Simulation summary

With PET-OMat-S (machine-learned potential), we obtain for Al2In3N3As2 (Cm) a frequency of the lowest Γ-point optical mode (negative values denote imaginary frequencies) of 57.09 cm^-1.